{"compound": "triclinic Ta8Nb5", "space_group": "P-1, no. 2", "system": "neutral Nb-on-Ta antisite (site 4 of 4), 26-atom cell, Ta-rich", "method": "r²SCAN", "E_f [eV]": 0.00}
{"compound": "tetragonal Ti4VGe3", "space_group": "I4/mcm, no. 140", "method": "r²SCAN", "cell parameter a [Å]": 9.914, "lattice constant c [Å]": 5.008, "mass per unit volume [g/cm³]": 6.211, "avg. NN distance rNN [Å]": 2.582, "average distance between V and its 6 nearest neighbours [Å]": 2.530}
{"compound": "anti-ThCr2Si2-type La2BiO2", "system": "C dopant on an O site, 1 in 10", "method": "r²SCAN", "electronic density of states near the Fermi level (within about 0.4 eV) [states/eV per atom]": 0.290}
{"compound": "monoclinic Ba2Pt2In", "space_group": "C2/c, no. 15", "method": "r²SCAN", "average volume per atom [Å^3/atom]": 27.6}
{"compound": "Hg3ZnTe4", "space_group": "R3m", "system": "In substituting for Zn, 1 in 4", "method": "GGA-PBEsol", "energy of substitution [eV]": 0.48}
{"compound": "monoclinic WSnS4", "space_group": "C2/m, no. 12", "system": "two-dimensional crystal, 2 layers", "method": "rev-vdW-DF2", "remark": "doubtful", "cleavage energy [J/m2]": 0.34}
{"compound": "SrHfO3", "space_group": "Cmcm", "system": "Ir substituting for Sr (4-fold site), 1 in 8", "method": "HSE", "cell parameter a [Å]": 8.105, "lattice parameter b [Å]": 8.143, "lattice constant c [Å]": 8.165, "average distance from the impurity site to the 4 nearest atoms [Å]": 2.268, "ΔV/V (per-atom volumes) [%]": -1.524}
{"compound": "tetragonal Ti4Fe3Pd", "space_group": "P4/mmm, no. 123", "method": "r²SCAN", "remark": "doubtful", "cell parameter a [Å]": 4.285, "lattice constant c [Å]": 6.119}
{"compound": "tetragonal MgHg4STe4", "space_group": "I-4m2, no. 119", "method": "GGA-PBEsol", "incompressibility [GPa]": 43}
{"compound": "cubic Ti4Ru8SnGe3", "space_group": "Pm-3m, no. 221", "method": "GGA-PBEsol", "ΔE_mix vs. Fm-3m TiRu2Ge and Fm-3m TiRu2Sn [meV per atom]": 11.62}
{"compound": "NbSn5", "space_group": "Pmma", "method": "HSE", "electronic density of states near the Fermi level (within about 0.4 eV) [states/eV per atom]": 0.372}
{"compound": "orthorhombic LaTa3O9", "space_group": "Pnma, no. 62", "system": "neutral Ta-on-La antisite, 52-atom cell", "method": "r²SCAN", "mean radial displacement of the defect's first coordination shell (positive outward) [Å]": -0.118, "largest displacement of a host atom [Å]": 0.446}